Computed values

Formula & Symmetry & Functional & Result \\
\hline
Sc3Ni3In & Cmcm & r2SCAN & orbital-resolved DOS at E$_F$ for Sc 3d (eV⁻¹ per Sc atom) 0.58; orbital-resolved DOS at E$_F$ for Ni 3d (eV⁻¹ per Ni atom) 0.45; orbital-resolved DOS at E$_F$ for In 5s (eV⁻¹ per In atom) 0.017; orbital-resolved DOS at E$_F$ for In 5p (eV⁻¹ per In atom) 0.47 \\
In$_2$Mg$_{15}$Ca$_2$ & R$\bar{3}$m, No. 166 & r2SCAN & CIELAB lightness 93; CIELAB a* 0.00; b* coordinate in CIELAB colour space 0.00; CIE 1976 a,b chroma 0.00 \\
Fr2LiPuI6 & Fm-3m & r2SCAN+rVV10 & volume per atom 43.3 Å^3/atom \\
Cr$_2$CaO$_4$ & Cmcm, No. 63 & r2SCAN+U & separation of the two highest valence bands in the VBM spin channel 0.00 eV \\
RuMnCaSrO$_6$ & P2$_1$, No. 4 & r2SCAN+U & volume scaling exponent of the magnetic moment 0.82; bulk modulus −V(∂P/∂V) 149 GPa \\
C6H11AlCl2O & P-1 & r2SCAN & r2SCAN-calculated gap in the absence of spin-orbit effects 6.46 eV \\
K$_4$O$_2$Br$_3$ & C2/c, No. 15 & HSE06 & maximum magnitude of the atomic-sphere moment μ(O) 0.31 Bohr magnetons \\
Co$_2$CaAs$_2$ & I4/mmm, No. 139 & r2SCAN & second-order elastic constant C$_{11}$ 206 GPa; second-order elastic constant C$_{12}$ 36.6 GPa; second-order elastic constant C$_{13}$ 59.8 GPa; second-order elastic constant C$_{33}$ 119 GPa; second-order elastic constant C$_{44}$ 59.1 GPa; second-order elastic constant C$_{66}$ 54.8 GPa \\